Within r²SCAN with semicore states, an O atom (bonded to 1 In, 1 Ga and 1 Zn at 1.81 to 2.48 Å) in a-InGaZnO (In:Ga:Zn = 1:2:1) (undefected host, quenched structure no. 6) (remark: such values missed their lab check; a learned potential made the glass) is found to have a ¹⁷O quadrupolar coupling constant C_Q of -4.48 MHz. Within DFT (r2SCAN), an O atom (bonded to 3 In and 1 Zn; 3.11 Å from the defect) at an O vacancy holding one H (charge +1; as H on metal; the missing O was bonded to 3 In; nearest metals In at 2.0 Å, In at 2.3 Å, In at 2.3 Å, Zn at 3.0 Å and In at 3.4 Å) in amorphous In-Zn oxide (In:Zn = 5:1) (remark: such values missed their lab check; a learned potential made the glass; the sign means little, as η is near 1) is found to have a ¹⁷O quadrupolar coupling constant C_Q of -2.64 MHz and a quadrupole asymmetry parameter η of 0.99. An O atom (bonded to 3 In; 3.66 Å from the defect) at an O vacancy with one H 2.5 Å away (charge -1; as H on metal; the missing O was bonded to 3 In; the metals nearest to the vacant site are In at 1.7 Å, In at 2.0 Å, In at 2.5 Å, In at 3.3 Å and In at 4.0 Å) in amorphous In2O3 was studied in LAK on r²SCAN geometries (remark: such values missed their lab check; a learned potential made the glass; it may ionize in a larger cell; metals trap two of the electrons, and in HSE06 such forms are almost never as stable as charge +1), where its ¹⁷O quadrupolar coupling constant C_Q equals 4.00 MHz. An O atom (neighbours Ga at 1.92 Å (which has 4 O), Zn at 1.96 Å (4 O), Zn at 2.03 Å (3 O), Zn at 2.15 Å (5 O); 2.89 Å from the defect) at an O vacancy (charge 0; the missing O was bonded to 1 Ga and 2 Zn; nearest metals Ga at 1.5 Å, Zn at 1.7 Å, Zn at 2.2 Å, Zn at 3.1 Å and Zn at 3.2 Å) in amorphous In-Ga-Zn oxide (In:Ga:Zn = 1:1:4) was studied in LAK on r²SCAN geometries (remark: such values missed their lab check; a learned potential made the glass), where its ¹⁷O quadrupolar coupling constant C_Q equals 2.67 MHz and its quadrupole asymmetry parameter η equals 0.43. Within LAK on r²SCAN geometries, an O atom (bonded to 3 In and 1 Ga; 2.46 Å from the defect) at interstitial H (charge -1; as H on metal; nearest metals In at 1.7 Å, In at 2.0 Å, In at 3.0 Å, In at 3.3 Å and In at 3.4 Å) in amorphous In-Ga oxide (In:Ga = 3:1) (remark: such values missed their lab check; a learned potential made the glass; usually not the lowest form at this charge) is found to have a ¹⁷O quadrupolar coupling constant C_Q of -1.92 MHz. An O atom (bonded to 1 In, 2 Ga and 1 Zn; 3.03 Å from the defect) at an O vacancy holding one H (charge +1; as H on metal; the missing O was bonded to 3 In; nearest metals In at 2.1 Å, In at 2.2 Å, In at 2.6 Å, Ga at 2.7 Å and Ga at 3.2 Å) in a-InGaZnO (In:Ga:Zn = 2:1:3) was studied in HSE06 on r²SCAN geometries (remark: such values missed their lab check; a learned potential made the glass), where its ¹⁷O quadrupolar coupling constant C_Q equals -2.19 MHz. Within LAK on r²SCAN geometries, an O atom (neighbours Ga at 1.85 Å (which has 5 O), Ga at 1.86 Å (3 O), Ga at 1.88 Å (5 O); 2.91 Å from the defect) at interstitial H (charge -1; as H on metal; nearest metals Ga at 1.5 Å, Ga at 2.2 Å, Ga at 2.6 Å, Ga at 3.2 Å and Ga at 3.3 Å) in amorphous In-Ga oxide (In:Ga = 1:5) (remark: such values missed their lab check; a learned potential made the glass; usually not the lowest form at this charge) is found to have a ¹⁷O quadrupolar coupling constant C_Q of 4.98 MHz and a quadrupole asymmetry parameter η of 0.10. Within LAK on r²SCAN geometries, an O atom (bonded to 2 In and 2 Ga at 1.85 to 2.33 Å) in a-InGaZnO (In:Ga:Zn = 3:1:1) (undefected host, quenched structure no. 8) (remark: such values missed their lab check; a learned potential made the glass) is found to have a ¹⁷O quadrupolar coupling constant C_Q of 1.92 MHz.